At the HSE06 hybrid DFT level, C on W's site in 2H-WS2 in P63/mmc (remark: a further charge may be stable) shows a maximum stable charge state, q_max of 0.00 e.
According to DD-RSH-CAM, Be on Cd's site in zinc-blende CdS in F-43m (remark: a further charge may be stable) has a maximum stable charge state, q_max of 2 e and a lower limit of the stable charge states of 0.00 e.
According to HSE06 hybrid DFT, Ge-site Pt in Ge4SeS3 in P-1, no. 2 (ordered alloy, host site 2i (neighbors: 2 × S, 1 × Se, ⟨d⟩ = 2.48 Å)) (remark: a charge may not be stable; a further charge may be stable) has a maximum stable charge state, q_max of 1 e.
According to DD-RSH-CAM, Al-site Fe in luzonite-type Ga3AlAs4 (alloy with an ordered atomic arrangement) (remark: this method missed its lab check) has a maximum stable charge state, q_max of 0.00 e and a lower limit of the stable charge states of -1 e.
At the HSE06 hybrid DFT level, Mg-site Mn in normal spinel magnesium aluminate (remark: this method missed its lab check) shows a maximum stable charge state, q_max of 3 e and a lower limit of the stable charge states of 0.00 e.
At the HSE06 hybrid DFT level, B-site Re in zinc blende boron phosphide (remark: a charge may not be stable) shows a maximum stable charge state, q_max of 1 e and a lower limit of the stable charge states of 0.00 e.
According to r²SCAN+rVV10 with HSE06 band edges, O-site Br in orthorhombic molybdenum trioxide (at the 4c position, 1 × Mo at ⟨d⟩ = 1.67 Å) (remark: a lower state may be missing; a further charge may be stable; this method missed its lab check) has a maximum stable charge state, q_max of 1 e and a lower limit of the stable charge states of 0.00 e.
According to r²SCAN with HSE06 band edges, Sb-site Br in Al8SbAs7 in F-43m, no. 216 (alloy with an ordered atomic arrangement) (remark: a further charge may be stable) has a maximum stable charge state, q_max of 2 e and a lower limit of the stable charge states of 0.00 e.
At the DD-RSH-CAM level, Gd on Ta's site in ferroelectric LiTaO3 in R3c (remark: a further charge may be stable) shows a maximum stable charge state, q_max of 4 e and a lower limit of the stable charge states of -2 e.
According to DD-RSH-CAM, Al-site K in GaAl3P4 in P-43m, no. 215 (alloy with an ordered atomic arrangement) (remark: a charge may not be stable) has a maximum stable charge state, q_max of 3 e.
At the HSE06 hybrid DFT level, Bi-site Ti in rhombohedral bismuth telluride (remark: this method missed its lab check) shows a maximum stable charge state, q_max of 1 e and a lower limit of the stable charge states of 0.00 e.
At the HSE06 hybrid DFT level, interstitial Mo in InAlP2 in P-4m2, no. 115 (remark: a lower state may be missing; a charge may not be stable; this method missed its lab check) shows a maximum stable charge state, q_max of 3 e.
According to HSE06 hybrid DFT, Zn-site Zr in Zn4SeS3 in P-43m, no. 215 (alloy with an ordered atomic arrangement) has a maximum stable charge state, q_max of 2 e and a lower limit of the stable charge states of 0.00 e.
At the r²SCAN with HSE06 band edges level, Cd on Al's site in Ga3AlP4 in P-43m (an ordered alloy) (remark: a further charge may be stable; this method missed its lab check) shows a maximum stable charge state, q_max of 0.00 e and a lower limit of the stable charge states of -1 e.
According to HSE06 hybrid DFT, Zn-site Sr in zinc blende ZnSe has a maximum stable charge state, q_max of 1 e and a lower limit of the stable charge states of 0.00 e.
At the r²SCAN with HSE06 band edges level, interstitial K in anosovite-type tantalum(V) nitride (remark: a lower state may be missing) shows a maximum stable charge state, q_max of 1 e and a lower limit of the stable charge states of 0.00 e.
According to r²SCAN+rVV10 with HSE06 band edges, interstitial Ta in cristobalite-like GeSe2 in I-42d (remark: a lower state may be missing; a charge may not be stable; a further charge may be stable) has a maximum stable charge state, q_max of 3 e and a lower limit of the stable charge states of -3 e.
At the r²SCAN with HSE06 band edges level, Mg-site Pt in MgZn3Se4 in P-43m, no. 215 (alloy with an ordered atomic arrangement) (remark: a charge may not be stable) shows a maximum stable charge state, q_max of 2 e and a lower limit of the stable charge states of -2 e.
At the r²SCAN with HSE06 band edges level, P-site Ge in InAl3P4 in P-43m, no. 215 (alloy with an ordered atomic arrangement) (remark: this method missed its lab check) shows a maximum stable charge state, q_max of 1 e and a lower limit of the stable charge states of -1 e.
At the r²SCAN+rVV10 with HSE06 band edges level, Sb-site Co in rhombohedral antimony telluride (remark: a further charge may be stable; this method missed its lab check) shows a maximum stable charge state, q_max of 0.00 e.
At the DD-RSH-CAM level, Bi-site Be in BiSbTe3 in P2/m, no. 10 (alloy with an ordered atomic arrangement) (remark: this method missed its lab check) shows a maximum stable charge state, q_max of 0.00 e and a lower limit of the stable charge states of -1 e.
At the HSE06 hybrid DFT level, Er on Zn's site in MgZnSe2 in P-4m2 (an ordered alloy) (remark: this method missed its lab check) shows a maximum stable charge state, q_max of 1 e and a lower limit of the stable charge states of 0.00 e.
According to HSE06 hybrid DFT, Al-site Na in Al4Sb3As in P-43m, no. 215 (alloy with an ordered atomic arrangement) (remark: a further charge may be stable) has a maximum stable charge state, q_max of 0.00 e and a lower limit of the stable charge states of -2 e.
According to dielectric-dependent range-separated hybrid r²SCAN, Se-site Al in free-standing 1T-PtSe2 single layer has a highest thermodynamically stable charge state of 1 e and a lower limit of the stable charge-state range of -1 e.
According to r²SCAN+rVV10 with HSE06 band edges, interstitial Mn in alpha-As2Te3 in C2/m (remark: a lower state may be missing; a further charge may be stable; this method missed its lab check) has a maximum stable charge state, q_max of 2 e and a lower limit of the stable charge states of 0.00 e.
According to r²SCAN+rVV10 with HSE06 band edges, Pb on Mo's site in 2H-MoTe2 in P63/mmc (remark: a further charge may be stable) has a maximum stable charge state, q_max of 1 e.
At the r²SCAN+rVV10 with HSE06 band edges level, interstitial Ru in orthorhombic antimony selenide in Pnma, no. 62 (remark: a lower state may be missing; a further charge may be stable) shows a maximum stable charge state, q_max of 3 e and a lower limit of the stable charge states of -2 e.
At the r²SCAN with HSE06 band edges level, interstitial Ag in MgZnO2 in Pmc21, no. 26 (alloy with an ordered atomic arrangement) (remark: a lower state may be missing) shows a maximum stable charge state, q_max of 2 e and a lower limit of the stable charge states of 0.00 e.
At the DD-RSH-CAM level, Ir on Al's site in InAl3As4 in P-43m (an ordered alloy) (remark: a charge may not be stable) shows a maximum stable charge state, q_max of 2 e.
According to HSE06 hybrid DFT, I on S's site in Ge4Se3S in P-1 (an ordered alloy) (remark: a further charge may be stable; this method missed its lab check) has a maximum stable charge state, q_max of 1 e and a lower limit of the stable charge states of 0.00 e.
According to DD-RSH-CAM, Al-site Au in ScAl7N8 in Cm, no. 8 (ordered-alloy cell, site 2a, N coordination number 4, mean interatomic distance to these N atoms 1.91 Å) (remark: the carriers may be the host's own; a charge may not be stable; a further charge may be stable) has a maximum stable charge state, q_max of 4 e.
At the DD-RSH-CAM level, Ga-site P in Ga7AlAs8 in F-43m, no. 216 (ordered-alloy cell, site 4a, As coordination number 4, mean interatomic distance to these As atoms 2.46 Å) shows a maximum stable charge state, q_max of 2 e and a lower limit of the stable charge states of 0.00 e.